First-principles data

SevenNet-l3i5 (machine-learned potential) run on V3Nb2 (space group R-3m) finished: mean atomic volume = 15.3 Å³ per atom
r2SCAN meta-GGA run on LaPtGe2 (space group Cmcm), uniaxial [010] strain of +3.6% finished: mean atomic volume = 21.4 Å³ per atom
r2SCAN meta-GGA run on Zn2HgTe3 (space group P1), uniaxial [001] strain of +2.4% finished: mean atomic volume = 28.0 Å³ per atom
MACE-MPA-0 (machine-learned potential) run on LaCrRh6 (space group P4/mmm) finished: mean atomic volume = 15.7 Å³ per atom